With r²SCAN+rVV10, we obtain for orthorhombic Cu2Cd3Zn4GeS10 (Pmm2) a shear modulus of 27 GPa and a Young's modulus of 73 GPa.
Calculations on the (011) orthorhombic KNd2CuS4 surface (Cmcm) with DFT-r2SCAN yield a surface energy of 0.63 J/m2.